First-principles data

Q: What does LDA give for Se_{C} (4-fold site) in Al8C3N4 (space group R-3m) (1/12 substitution)?
A: The average DOS within approximately ±0.4 eV of the Fermi level is 0.057 states/eV per atom.

Q: What does r2SCAN give for LaIrZn11 intermetallic (space group P-1)?
A: The average DOS within approximately ±0.4 eV of the Fermi level is 0.331 states/eV per atom.

Task: estimate the MACE-MPA-0 (machine-learned potential) result for Mg2ScZn intermetallic (space group I4/mmm).
Answer: bulk modulus B0 48 GPa

Q: What does PBEsol+DMFT give for La2Cu2O5 (lanthanum copper oxide) (space group Cm)?
A: The largest long-lived d-shell local moment in the paramagnetic state is 0.919 Bohr magnetons and the largest instantaneous d-shell magnetic moment is 0.982 Bohr magnetons.

Q: What does HSE06 give for ZnHg2BiI3 (space group Pm) (remark: doubtful: it includes the strain energy of another functional's geometry)?
A: The mixing energy relative to Hg3BiI3 and Zn3BiI3 in the Pm structure is 2.986 meV/atom.

Q: What does PBEsol give for a (110) thin film of VPd2Cu intermetallic (thickness ≈ 8 Å, Ni substituted for the outermost Cu)?
A: The work function is 4.73 eV.

Task: estimate the MACE-MPA-0 (machine-learned potential) result for Vac_{Pd}^{0} (site 3 of 3) in FePd3 intermetallic (space group I4/mmm) (supercell of 32 atoms, under palladium-rich conditions).
Answer: ΔEf 1.30 eV

Q: What does PBEsol give for Br6CsLiTe (space group P312)?
A: The ε∞ (isotropic average) is 3.627, the polarization-averaged long-wavelength refractive index is 1.904 and the birefringence n∥ − n⊥ relative to the optic axis is -0.219.